First-principles data

tungsten molybdenum titanium selenide (WMo2TiSe8) in P3m1, uniaxial [11-20] strain of +3.6%, laterally clamped
functional: r2SCAN+D3(BJ)
calculated E_g: 0.00 eV